We ran DFT-PBEsol on GaAlN2 [Cm] (+2.25% uniaxial strain along [100]) and found that its strain-induced change in total energy is 4.814 meV/atom and its uniaxial tensile stress (negative in compression) is 6.285 GPa.

We ran PET-OMAD-S+D3(BJ) (machine-learned potential) on ordered W0.25Mo0.75Se2 [No. 187] (uniaxial ε_[11-20] = +1.5%, ε⊥ = 0) and found that its strain-induced change in total energy is 2.522 meV/atom and its uniaxial tensile stress (negative in compression) is 2.836 GPa.

When γ-InSe (uniaxial ε_[1-100] = +3%, ε⊥ = 0) is calculated with rev-vdW-DF2, the strain-induced change in total energy is 4.653 meV/atom and the uniaxial tensile stress (negative in compression) is 1.746 GPa.

When hexagonal diamond Si [No. 194] (-0.75% (0001) biaxial strain) is calculated with EDIP (force field), the strain-induced change in total energy is 1.568 meV/atom and the avg. in-plane stress (+ = tension) is -1.690 GPa.

We ran PET-OMat-S (machine-learned potential) on w-BN [P63mc] (-1.5% uniaxial strain along [11-20]) and found that its strain-induced change in total energy is 3.698 meV/atom and its uniaxial tensile stress (negative in compression) is -13.56 GPa.

We ran PET-OMAD-S (machine-learned potential) on AlGa3P2Sb2 [C2] (-3% biaxial strain in the (100) plane) and found that its strain-induced change in total energy is 13.30 meV/atom and its avg. in-plane stress (+ = tension) is -3.058 GPa.

We ran PET-OMAD-S+D3(BJ) (machine-learned potential) on Ba4SSe3 [Cmmm] (+2.4% biaxial strain in the (100) plane, other dimensions held) and found that its strain-induced change in total energy is 11.27 meV/atom and its avg. in-plane stress (+ = tension) is 2.158 GPa.

When MgHgZn2Te4 [No. 156] (-1% (0001) biaxial strain) is calculated with PET-OMat-S (machine-learned potential), the strain-induced change in total energy is 1.580 meV/atom and the avg. in-plane stress (+ = tension) is -0.775 GPa.

We ran r2SCAN+D3(BJ) on GaS [No. 160] (+3% biaxial strain in (0001), no Poisson relaxation) and found that its strain-induced change in total energy is 16.92 meV/atom and its avg. in-plane stress (+ = tension) is 4.138 GPa.

When monoclinic WO3 [No. 14] (uniaxial ε_[100] = -3%, ε⊥ = 0) is calculated with DFT-PBEsol, the strain-induced change in total energy is 2.014 meV/atom and the uniaxial tensile stress (negative in compression) is -1.379 GPa.

We ran PET-OMat-S (machine-learned potential) on Sc3NiCu2 [No. 65] (-3% (001) biaxial strain) and found that its strain-induced change in total energy is 9.991 meV/atom and its avg. in-plane stress (+ = tension) is -3.199 GPa.

When BaY2O4 [No. 227] (+1.5% (110) biaxial strain) is calculated with DFT-PBEsol, the strain-induced change in total energy is 3.821 meV/atom and the avg. in-plane stress (+ = tension) is 2.547 GPa.

When Bi2SiO5 [No. 36] (under +2.4% shear between [001] and [010]) is calculated with DFT-PBEsol, the strain-induced change in total energy is 1.278 meV/atom and the shear stress τ is 1.232 GPa.

When ZnMg3S3Se [R3m] (+1% biaxial strain in the (11-20) plane) is calculated with r2SCAN+D4, the strain-induced change in total energy is 1.503 meV/atom and the avg. in-plane stress (+ = tension) is 1.071 GPa.

When BiNbO4 [No. 36] (-1% (001) biaxial strain) is calculated with DFT-r2SCAN, the strain-induced change in total energy is 2.190 meV/atom and the avg. in-plane stress (+ = tension) is -2.569 GPa.

We ran DFT-PBEsol on rutile (TiO2) (under +5.4% shear between [110] and [001]) and found that its strain-induced change in total energy is 11.29 meV/atom and its shear stress τ is 6.480 GPa.

We ran DFT-r2SCAN on MoO3 [No. 173] (+2.4% biaxial strain in (10-10), no Poisson relaxation) and found that its strain-induced change in total energy is 8.401 meV/atom and its avg. in-plane stress (+ = tension) is 4.298 GPa.

When Rh2ZnAl [No. 225] (+1% strain applied along the [001] axis) is calculated with MACE-MPA-0 (machine-learned potential), the strain-induced change in total energy is 0.859 meV/atom and the uniaxial tensile stress (negative in compression) is 1.978 GPa.

When YScIn2N4 [No. 12] (+2.4% (001) biaxial strain) is calculated with MACE-MPA-0 (machine-learned potential), the strain-induced change in total energy is 10.21 meV/atom and the avg. in-plane stress (+ = tension) is 4.982 GPa.

When Na3TeF [Pm-3m] (-0.8% biaxial strain in the (001) plane) is calculated with DFT-r2SCAN, the strain-induced change in total energy is 0.610 meV/atom and the avg. in-plane stress (+ = tension) is -0.613 GPa.

When SnWMoS6 [No. 8] (+1% strain applied along the [010] axis) is calculated with SCAN+rVV10, the strain-induced change in total energy is 1.103 meV/atom and the uniaxial tensile stress (negative in compression) is 1.890 GPa.

When 2H-ScCuO2 [No. 194] (-1% strain applied along the [1-100] axis) is calculated with r2SCAN+D3(BJ)-ATM, the strain-induced change in total energy is 0.748 meV/atom and the uniaxial tensile stress (negative in compression) is -1.900 GPa.

When YGaAl2N4 [No. 25] (uniaxial ε_[010] = +3.6%, ε⊥ = 0) is calculated with DFT-r2SCAN, the strain-induced change in total energy is 14.21 meV/atom and the uniaxial tensile stress (negative in compression) is 9.927 GPa.

We ran N12 on alpha-CaF2 (+3% biaxial strain in (110), no Poisson relaxation) and found that its strain-induced change in total energy is 10.89 meV/atom and its avg. in-plane stress (+ = tension) is 5.123 GPa.

When Hg2GeSiAs4 [No. 82] (-1% strain applied along the [001] axis) is calculated with PET-OMat-S (machine-learned potential), the strain-induced change in total energy is 0.317 meV/atom and the uniaxial tensile stress (negative in compression) is -0.401 GPa.

When LiCuGa2Se4 [No. 121] (-0.5% strain applied along the [100] axis) is calculated with BEEF-vdW, the strain-induced change in total energy is 0.073 meV/atom and the uniaxial tensile stress (negative in compression) is -0.197 GPa.

We ran DFT-r2SCAN on Cd3ZnS3Te [P3m1] (+1.5% biaxial strain in the (0001) plane) and found that its strain-induced change in total energy is 3.143 meV/atom and its avg. in-plane stress (+ = tension) is 1.263 GPa.

When zincblende InP [No. 216] (-1.5% (110) biaxial strain) is calculated with GFN1-xTB (tight binding), the strain-induced change in total energy is 4.183 meV/atom and the avg. in-plane stress (+ = tension) is -1.691 GPa.

When ordered Cd0.625Hg0.375S [No. 156] (-3% (0001) biaxial strain) is calculated with r2SCAN+D3(BJ)-ATM+SOC, the strain-induced change in total energy is 13.32 meV/atom and the avg. in-plane stress (+ = tension) is -2.822 GPa.

When BiIn2SbTe6 [No. 6] (+1.5% (001) biaxial strain) is calculated with r2SCAN+D3(BJ), the strain-induced change in total energy is 3.242 meV/atom and the avg. in-plane stress (+ = tension) is 1.039 GPa.

When BaYF5 [No. 123] (-0.75% (001) biaxial strain) is calculated with r2SCAN+D3(BJ), the strain-induced change in total energy is 1.023 meV/atom and the avg. in-plane stress (+ = tension) is -1.582 GPa.

We ran DFT-r2SCAN on baddeleyite-type NbNO [P21/c] (+1.5% biaxial strain in the (010) plane, other dimensions held) and found that its strain-induced change in total energy is 8.305 meV/atom and its avg. in-plane stress (+ = tension) is 7.975 GPa.